Calculated properties

DFT-PBEsol gives Cu3Sn (P63/mmc) (remark: not checked against measurements) an electron-phonon coupling constant λ of 0.293, a transport electron-phonon coupling constant λ_tr (along a) of 0.339, a transport electron-phonon coupling constant λ_tr (along c) of 0.287 and a logarithmic average phonon energy ω_log of 11.3 meV. DFT-PBEsol gives L12 CuAu3 (remark: not checked against measurements) an electron-phonon coupling constant λ of 0.192, a transport electron-phonon coupling constant λ_tr of 0.209 and a logarithmic average phonon energy ω_log of 8.84 meV. DFT-r2SCAN predicts that SrCu2Si2 (I4/mmm) (remark: not checked against measurements) has an electron-phonon coupling constant λ of 0.297, a transport electron-phonon coupling constant λ_tr (along a) of 0.318, a transport electron-phonon coupling constant λ_tr (along c) of 0.301 and a logarithmic average phonon energy ω_log of 20.3 meV. DFT-PBEsol predicts that LuCd2 (P6/mmm) (remark: not checked against measurements; the phonons aren't converged; the lattice has imaginary phonons at 295 K in one or more functionals) has an electron-phonon coupling constant λ of 0.427, a transport electron-phonon coupling constant λ_tr (along a) of 0.417, a transport electron-phonon coupling constant λ_tr (along c) of 0.608 and a logarithmic average phonon energy ω_log of 8.41 meV. DFT-r2SCAN gives YCo2B2 (I4/mmm) (remark: not checked against measurements) an electron-phonon coupling constant λ of 0.230, a transport electron-phonon coupling constant λ_tr (along a) of 0.230, a transport electron-phonon coupling constant λ_tr (along c) of 0.257 and a logarithmic average phonon energy ω_log of 32.4 meV. DFT-PBEsol gives Al5Mo (R-3c) (remark: not checked against measurements) an electron-phonon coupling constant λ of 0.301, a transport electron-phonon coupling constant λ_tr (along a) of 0.298, a transport electron-phonon coupling constant λ_tr (along c) of 0.337 and a logarithmic average phonon energy ω_log of 26.8 meV. RPBE predicts that delta-TiN (remark: not checked against measurements) has an electron-phonon coupling constant λ of 0.755, a transport electron-phonon coupling constant λ_tr of 1.04 and a logarithmic average phonon energy ω_log of 31.5 meV. DFT-PBEsol gives SrAg2Si2 (I4/mmm) (remark: not checked against measurements) an electron-phonon coupling constant λ of 0.233, a transport electron-phonon coupling constant λ_tr (along a) of 0.247, a transport electron-phonon coupling constant λ_tr (along c) of 0.226 and a logarithmic average phonon energy ω_log of 18.6 meV. r2SCAN + spin-orbit coupling predicts that LiRhAl2 (Fm-3m) (remark: not checked against measurements) has an electron-phonon coupling constant λ of 0.410, a transport electron-phonon coupling constant λ_tr of 0.429 and a logarithmic average phonon energy ω_log of 19.9 meV. DFT-r2SCAN predicts that NiSi (Pmmn) (in the setting with a < b) (remark: not checked against measurements) has an electron-phonon coupling constant λ of 0.204, a transport electron-phonon coupling constant λ_tr (along a) of 0.298, a transport electron-phonon coupling constant λ_tr (along b) of 0.255, a transport electron-phonon coupling constant λ_tr (along c) of 0.202 and a logarithmic average phonon energy ω_log of 22.0 meV. Experimentally, Cu3Au (Pm-3m) has an electron–phonon coupling constant of 0.13 (ordered, 4.2 K, ordered (annealed) alloy, point-contact lambda derived from spectra, point-contact spectroscopy). DFT-PBEsol gives L12 Cu3Au (Pm-3m) (remark: not checked against measurements) an electron-phonon coupling constant λ of 0.139, a transport electron-phonon coupling constant λ_tr of 0.147 and a logarithmic average phonon energy ω_log of 14.0 meV.